First-principles data

| formula | system | theory | remark | stable charge state q at E_F = E_V (GaN) [e] | charge state with the lowest formation energy for E_F at the CBM of GaN [e] |
|---|---|---|---|---|---|
| Ga vacancy near the interface of coherently strained Al₀.₂₅Ga₀.₇₅N on GaN(0001) | d = 1.0 Å into Al₀.₂₅Ga₀.₇₅N from interface 2, (0001̄) N-face of GaN abutting Al₀.₂₅Ga₀.₇₅N, NN: 4 N | HISS | one site in one model; shallow levels aren't counted; the defect moves or rebonds away from this site; a broken-symmetry spin state | 4 | -3 |
| C on N's site with added H near the interface of Al2O3 on GaN(0001) | 1.5 Å deep in GaN, interface 1, Ga-face (0001) GaN/Al₂O₃ | HSE | one site in one model; shallow levels aren't counted; includes a wider rearrangement of the stack; its depth differs with its charge | 4 | 0.00 |
| an N dangling bond (backed by two Si and one Ga) with added F near the interface of Si3N4 on the polar faces of GaN | 1.1 Å into the amorphous Si3N4 from interface 1, the Ga face, (0001), of GaN against Si3N4 | r²SCAN | one site in one model; shallow levels aren't counted; a lower structure may be missing; the passivant doesn't stay bonded at the defect; the defect moves or rebonds away from this site | -1 | -2 |
| substitutional Fe on the Ga site near the interface of SiO₂ on the polar faces of GaN | 3.2 Å deep in GaN, interface 1, Ga-face (0001) GaN/SiO₂ | r²SCAN | one site in one model; shallow levels aren't counted | 0.00 | -1 |
| Ga vacancy near the interface of coherently strained Al₀.₅Ga₀.₅N on GaN(0001) | d = 1.0 Å into Al₀.₅Ga₀.₅N from interface 2, (0001̄) N-face of GaN abutting Al₀.₅Ga₀.₅N, NN: 4 N | HISS | one site in one model; shallow levels aren't counted; the defect moves or rebonds away from this site; a broken-symmetry spin state | 4 | -3 |